Simulation summary

With rev-vdW-DF2//r2SCAN+rVV10, we obtain for the reaction H2S(g) → S(surface) + H2(g) on Ge(100) slab with S surface coverage of 6.3 atoms per square nanometre, built from the bare p(2×2) surface with buckled dimers (surface area of 1.28 nm² per cell) (remark: r2SCAN+rVV10 missed its lab check on metals; a rebuilt layer, which a real surface needn't reach) a mean reaction energy (from zero up to this coverage) of -0.95 eV.
With DFT-r2SCAN, we obtain for a Zn atom (bonded to 4 O; 3.94 Å from the defect) at interstitial H (charge -1; as H on metal; nearest metals Ga at 1.6 Å, Zn at 1.8 Å, Ga at 2.8 Å, Ga at 2.9 Å and In at 3.1 Å) in a-In–Ga–Zn–O with cation ratio In:Ga:Zn = 1:4:1 (remark: such values missed their lab check; a learned potential made the glass; usually not the lowest form at this charge; includes a lasting rearrangement of the glass) a quadrupole coupling C_Q of ⁶⁷Zn of 26.8 MHz and a field-gradient asymmetry η of 0.08.
Calculations on an In atom (bonded to 6 O; 3.66 Å from the defect) at interstitial H (charge -1; as a hydroxyl; nearest metals Ga at 2.4 Å, In at 2.6 Å, Ga at 2.7 Å, Ga at 2.9 Å and Ga at 2.9 Å) in amorphous In-Ga oxide (In:Ga = 1:5) with DFT-r2SCAN (remark: such values missed their lab check, which had only other elements; a learned potential made the glass; metals trap two of the electrons, and in HSE06 such forms are almost never as stable as charge +1; the sign means little, as η is near 1) yield a quadrupole coupling C_Q of ¹¹⁵In of 230 MHz and a field-gradient asymmetry η of 0.99.
With HISS + transition-state theory with a kT/h prefactor, we obtain for an intact Al–O bond close to the Al2O3/In0.5Ga0.5As(001) interface with As termination (1.7 Å into the amorphous Al2O3 from interface 1, the upper As-terminated (001) face of In0.5Ga0.5As against Al2O3, total charge 0, reaction: Al-O + H2 → Al-H + H-O) (remark: one path at one site in one model; may include a change elsewhere in the stack; not checked against measurements) a log10 of the zero-point-corrected forward rate per second (at 125 °C) of -1.2, a log10 of the zero-point-corrected forward rate per second (at 400 °C) of 4.8, a log10 of the zero-point-corrected reverse rate per second (at 125 °C) of -8.4 and a log10 of the zero-point-corrected reverse rate per second (at 400 °C) of 0.6.
Calculations on O_i near the a-Al2O3/a-In3GaZn2O8 interface (d = 2.9 Å from interface 2 (a-Al2O3 side), Al_2In_1 neighbour shell at q = +2, Al_2Zn_1 at q = -2) with DFT-HSE06 (remark: one site in one model; includes a wider rearrangement of the stack; the defect moves or rebonds away from this site; not converged with the cell's size; its depth differs with its charge; this method missed its lab check) yield an effective correlation energy U (charge -1) of -1.18 eV.
With PBEsol + SOC + Landauer transport, we obtain for Ru at the Σ9 (221)[1-10] symmetric tilt grain boundary in fcc Ir (substituting for Ir, 4.51 solute atoms per nm²) (remark: the same calculation in r2SCAN missed its lab check on pure metals' clean boundaries; may not be converged) a specific resistance added to the clean boundary's of 0.047 fΩ m², a specific resistance of 0.719 fΩ m², a mean electron reflection probability of 57.4 % and a Landauer conductance per area of 0.7983 ×10¹⁵ S/m².
With r2SCAN+rVV10, we obtain for the reaction Al-O + NH3 → Al-NH2 + H-O of one molecule with one Al-O bond in LaAlO3 glass (after reaction, typical Al–O bond of 1.81 Å (attacked Al: 4 O, leaving O: 2 Al, 2 La at 94°, 97°, 158° to the bond)) (remark: a learned potential made the glass; other bonds change too; the attacked bond doesn't fully break; the search may have missed a lower form) a Bader charge of the attacked Al of 2.48 e, a Bader charge of the leaving O of -1.52 e, a Bader charge of the molecule's N of -1.56 e and a Bader charge of the transferred H of 0.62 e.
Calculations on Ga on Si's site next to interstitial F in 4H-SiC (P63mc) (4H polytype, charge -1, spin 1/2, on the hexagonal site of Si, about C1 symmetry, nucleus: Si with 1 F at 1.79 Å and 4 C at 1.89 to 1.94 Å, 1.89 Å from the atom with the most spin) with r2SCAN on HSE06 geometries (remark: this charge is never the stable one; the isotropic part lacks core polarization) yield an isotropic ²⁹Si hyperfine coupling a of 22.2 MHz and an axial ²⁹Si hyperfine coupling b (A∥ = a + 2b) of 0.97 MHz.
Calculations on a bilayer of WSiGeN4 (N-Si-N-W-N-Ge-N from the bottom) in AbBcBbA CbBaBbC stacking (sites lettered from the bottom, anions in capitals) with r2SCAN+rVV10 yield an interlayer spacing between the facing atomic planes of 3.035 Å, an interlayer shear mode of rigid layers of 8.8 cm-1 and an interlayer breathing mode of rigid layers of 25.4 cm-1.
With r2SCAN+rVV10, we obtain for the band of the S-H stretch of weakly hydrogen-bonded SH2 bonded to Zn (the higher in wavenumber of 2 such; one mode per cell) at the reacting site before the step S-H* + HfCl4 → S-HfCl3* + HCl on (110) face of zinc-blende ZnS covered with one H2S per outermost zinc atom, with one in three molecules dissociated into SH and H (in-plane cell area of 1.2 nm²) a mean length of the stretching bonds of 1.364 Å, a Cartesian force constant between the bond's two atoms (along the bond) of 21.0 eV/Å² and a hydrogen-bond length from H to S of 2.51 Å.
Calculations on the reaction Si-H + H2S → Si-SH + H2 of one molecule with one Si-H bond in hydrogenated a-SiC containing 42 atom % H (Si40C44H60 supercell) (at a representative 1.48 Å bond, Si site with 1 H, 1 C and 2 Si, departing H bonded to 1 Si) with r2SCAN+rVV10 (remark: this method missed its lab check on reaction energies; the glass is a bond-switching model) yield a reaction energy (from the free gas and the empty glass, with the by-product removed to the gas, negative if favourable) of 0.36 eV.
Calculations on a Cr_Ga center in zinc-blende gallium arsenide (ground-state structure at each charge state q) with DFT-HSE06 yield a relaxation volume (charge 0) of 1.2 Å³, a slope of the formation energy with tensile biaxial strain in the (001) plane (charge 0, minimum over orientations) of -42 meV/%, a slope of the formation energy with tensile biaxial strain in the (001) plane (charge 0, maximum over orientations) of 11 meV/%, a slope of the formation energy with tensile strain under uniaxial stress along [110] (charge 0, minimum over orientations) of -55 meV/% and a slope of the formation energy with tensile strain under uniaxial stress along [110] (charge 0, maximum over orientations) of 14 meV/%.
With r2SCAN+rVV10, we obtain for the etch step (*N)HfF3 + HF(g) + H2O(g) → *NH + HfF4(g) + H2O(g) (HF breaking the last Hf-N back bond, with H2O as the proton's relay; once the site has reacted with 2 HF; Hf in place of the reacting Si atom; the site also has a dative bond to *NH2) on β-Si3N4(0001) with 6.0 NH2 and 6.0 NH per nm² (1.50 nm² cell) a zero-point correction to the activation barrier (from the adsorbed state) of 0.00 eV, a zero-point correction to the transition-state energy (relative to the separated reactants) of 0.14 eV, a zero-point correction to the co-adsorption energy of both molecules before reaction of 0.14 eV and a zero-point correction to the reaction energy (from the separated reactants to the separated products) of 0.05 eV.
With r2SCAN+rVV10, we obtain for the reaction Si-N + HCl → Si-Cl + H-N of one molecule with one Si-N bond in Si4O5N2 glass (attack at Si bearing 3 O and 1 N, on one 1.84 Å bond picked for its low-lying product, the leaving N shared by 3 Si at 110° and 142° to the bond) (remark: barely checked against measurements; a learned potential made the glass; probably about 0.2 eV too low, to judge by coupled cluster on molecules) a transition-state energy (relative to the free gas and the empty glass) of 1.68 eV and an activation barrier (from the molecule's lowest state beside the bond) of 0.09 eV.
With HSE06 ΔSCF on r2SCAN+rVV10 geometries, we obtain for a surface O atom (bonded to 2 Al, and to Al of the adsorbate; level with the adsorbate-free surface's top heavy atom; one of 2 alike) beside the adsorbed product of the step O-H* + O-AlEt2* → (O)2AlEt* + C2H6 (earlier: AlEt3 monomer binds at O-H and loses Et as C2H6) on surface-hydroxylated (0001) α-Al2O3 (areal density of bridging OH = 15.3 nm⁻²) (adsorbate coverage of 0.73 per nm²) (remark: its lab check passed, but had no case like this; the product may have lower forms) a core-level O 1s binding energy (from the vacuum level of the adsorbate-free surface, calibrated to one measured line) of 533.98 eV and a core-level O 1s binding-energy shift (relative to the substrate's own line) of -0.17 eV.
Calculations on an unsupported 1.14-nm-thick nanosheet with (110) faces, made of Cu (copper) (#225) (thickness: 9 atomic layers, adsorbate: F (ordered, top side only), coverage: 5.5 atoms/nm²) with RPBE on rescaled r2SCAN geometries yield a density of states at the Fermi level (per atom of the conductor) of 0.339 states/(eV atom).
With DFT-r2SCAN, we obtain for a Pd_Si center in zinc-blende Si0.5Ge0.5 (chemically ordered alloy, defect charge -2) (remark: such values missed their lab check; the ground state's spin is unsure; one k-point can split like atoms by about 0.3 eV; the frozen core may make Si's shifts 10 to 20% too large) an initial-state Si 2p binding-energy shift from the perfect crystal (mean over 2 atoms 3.8 Å from the defect's centre, the lower in value of 2 sorts there) of -0.59 eV, an initial-state Si 2p binding-energy shift from the perfect crystal (mean over 2 atoms 3.8 Å from the defect's centre, the higher in value of 2 sorts there) of -0.48 eV, an initial-state Si 2p binding-energy shift from the perfect crystal (mean over 2 atoms 3.9 Å from the defect's centre, the lower in value of 2 sorts there) of -0.59 eV, an initial-state Si 2p binding-energy shift from the perfect crystal (mean over 2 atoms 3.9 Å from the defect's centre, the higher in value of 2 sorts there) of -0.48 eV, an initial-state Si 2p binding-energy shift from the perfect crystal (mean over 2 atoms 4.0 Å from the defect's centre) of -0.67 eV and an initial-state Si 2p binding-energy shift from the perfect crystal (mean over 2 atoms 4.1 Å from the defect's centre) of -0.67 eV.
With rev-vdW-DF2, we obtain for N2H4 adsorbed on Rh(211) precovered with 1.7 (MeCp) per nm² (1.78 nm² cell) (remark: this method missed its lab check on clean surfaces; the layer has a lower arrangement that the search missed; the clean surface's cell may differ in width) a change in adsorption energy from the clean surface (positive if weaker) of 0.27 eV.
With DFT (LDA), we obtain for zinc blende ZnS with Ca on 4.17% of the cation sites (stress-free, one quasi-random Zn46Ca2S48 cell) (remark: not checked against measurements) a lattice constant a of 5.331 Å.
Calculations on the reaction Mo((CH3)3CN)2(N(CH3)2)2* → Mo((CH3)3CN)2(CH3NCH2)(N(CH3)2)* + H* on Mo(321) precovered with 9.0 NH per nm² (1.67 nm² cell) with r2SCAN+rVV10//rev-vdW-DF2 (remark: the same calculation in rev-vdW-DF2 missed its lab check on clean surfaces' barriers; the layer rearranges into a higher form than its reference, and a lower one may exist; the search may have missed a lower arrangement of the layer; any barrier to entering the layer is left out) yield an energy of the transition state relative to the gas-phase reactant of -1.66 eV.
Calculations on Mg-for-Rh substitution at the Σ5 (310)[001] symmetric tilt grain boundary in RhAl of CsCl type (solute on the Rh site 1.3 Å away from the interface plane, boundary area of 0.84 nm² per solute atom) with DFT-r2SCAN (remark: not checked against measurements) yield a segregation energy from a substitutional site in bulk RhAl (negative if bound) of -1.66 eV.
With optB88-vdW//rev-vdW-DF2, we obtain for the reaction RuH2(PF3)4* + H* → RuH(PF3)4* + H2* on Al/Ru-terminated RuAl(110) (remark: this method puts whole depositions too far uphill; a pose with a barely broken bond is lower) a reaction energy (each species adsorbed separately) of -1.38 eV.
With r2SCAN-D4/SMD//B3LYP-D4, we obtain for the aqueous AlCl2(H2O)-PH2 + HCl reaction (Al–P cleavage, AlP cluster model) (route starting with metal binding of the new group, in 1 M pre-associated etchant with 3 extra explicit solvent waters) (remark: this method missed its lab check; the change with temperature is unreliable; the metal has fewer neighbors than in many solids, so may react far more easily than its film; the metal may hold too few waters; ωB97M-V's barriers on metals are below measured ones) a log10 of the Eyring rate per bond in s⁻¹ (80 °C, 1 mol/L of preassociated etchant) of 4.8.
With r2SCAN molecular dynamics, we obtain for the recoil ejection of H from the surface of low-cristobalite SiO2(101) with F at 4.9 per nm² and 0.6 per nm² of added HF (outermost H atom with 1 H-O bond to the surface, 6.58 eV recoil along the outward surface normal, 1.63 nm² cell, 0 K, single trajectory) a magnetic moment within the H's atomic spheres (at 1.6 fs) of 0.00 μB, a magnetic moment within the H's atomic spheres (at 3.65 fs) of 0.00 μB, a magnetic moment within the H's atomic spheres (at 6.97 fs) of 0.31 μB, a magnetic moment within the H's atomic spheres (at 11.71 fs) of 0.36 μB and a magnetic moment within the H's atomic spheres (at 17.71 fs) of 0.38 μB.
Calculations on the recoil ejection of Al(OH) from the surface of AlN(0001) with a 75:25 OH/H2O termination of the top Al atoms (12.62 eV of recoil energy imparted along the outward normal to the entire Al(OH) moiety, attached via 3 Al–N bonds with its Al lying 2.28 Å beneath the topmost atom, 1.00 nm² simulation cell, 0 K, single run) with r2SCAN molecular dynamics (remark: may be off, as the trajectory didn't conserve energy well) yield a kinetic energy of the Al(OH) along the normal (at 7.32 fs) of 11.04 eV, a kinetic energy of the Al(OH) along the normal (at 15.16 fs) of 7.86 eV, a kinetic energy of the Al(OH) along the normal (at 24.03 fs) of 4.82 eV, a kinetic energy of the Al(OH) along the normal (at 37.53 fs) of 2.08 eV, a kinetic energy of the Al(OH) along the normal (at 58.53 fs) of 1.00 eV and a kinetic energy of the Al(OH) along the normal (at 87.03 fs) of 0.55 eV.
Calculations on an intact O2 molecule in the interstitial space of amorphous In–Ga–Zn oxide (In/Ga/Zn = 3/1/1) (mean over near-void sites) with HISS (remark: a learned potential made the glass; not checked against measurements, and a related check on crystals missed) yield an effective correlation energy U of 0.28 eV.
Calculations on the aqueous oxidation of the Si-Sb bond of SiH2(OH)-SbH2 (a cluster model of antimony-doped silicon) by ClO⁻ (3 additional explicit waters, etchant concentration 1 mol L⁻¹, via a stepwise oxidation mechanism, not the lowest route located) with r2SCAN-D4/SMD//B3LYP-D4 (remark: this method missed its lab check; only the oxidant's O transfer was searched, and its Cl transfer may be much faster) yield a Gibbs energy barrier at 25 °C (largest rise from the reactants or any minimum reached first) of 34.7 kJ/mol.
With one-shot HSE06 on r2SCAN+rVV10 orbitals and geometries, we obtain for a vacuum-separated ZrO2 (-111) slab containing 6 cation layers and constructed from the monoclinic structure (space group P21/c) (each face with 2 H2O taken up, 2 Al-for-Zr substitution plus 1 O vacancy per 44 Å² cell, dopants in the slab center) (remark: not checked against measurements; sensitive to the arrangement of H; the k-mesh can miss a band edge) an ionisation energy (mean of both faces) of 7.25 eV, an electron affinity (mean of both faces) of 1.80 eV and a calculated band gap (counting any surface states) of 5.46 eV.
With r2SCAN+rVV10//rev-vdW-DF2, we obtain for the reaction AlH(CH3)2I* + Cu* → AlH(CH3)I* + Cu(CH3)* on Al/Cu-terminated η2-CuAl(001) (axes b < c < a) (remark: this method puts whole depositions too far uphill) a reaction energy (each species adsorbed separately) of -0.77 eV.
With TASK, we obtain for Si on Ga's site with added H near the interface of Si3N4 on the polar faces of GaN (0.8 Å into the GaN from interface 1, the Ga face, (0001), of GaN against Si3N4) (remark: one site in one model; one charge is only metastable; its depth differs with its charge; the same calculation in HSE06 missed its lab check) a transition level above valence band of GaN (+2/+1) of 3.66 eV.
With r2SCAN+rVV10, we obtain for the ligand transfer F* + TiCl4 → Cl* + TiFCl3, which hands Cl to the added Al atom (originally bonded to 5 F; already with 2 Cl in place of as many F) on alpha-AlF3 (01-12) slab with one surplus AlF3 formula unit on the surface (surface area of 1.92 nm² per cell) (remark: other bonds change too; the product has a lower form) a zero-point correction to the reaction energy (from the separated reactants to the separated products) of -0.02 eV.
Calculations on an H-occupied O vacancy in amorphous Sn-Zn oxide with Sn:Zn = 2:1 (q = -1, d(H–Sn) = 1.75 Å, 2.33 Å, d_min(H···O) = 2.44 Å) with DFT-r2SCAN (remark: a learned potential made the glass; this method's wavenumbers just missed their lab check) yield a highest harmonic wavenumber of H of 1633 cm-1 and a Bader charge of H of -0.44 e.